Calculated properties

crystal  space group  case  functional  r_min(Zn–P), charge state q = +2 [Å]  r_min(Zn–P), charge state q = +1 [Å]  r_min(Zn–Al), charge state q = 0 [Å]
tetragonal ordered In0.5Al0.5P  P-4m2  Zn_i  DFT-HSE06  2.40  2.42  2.53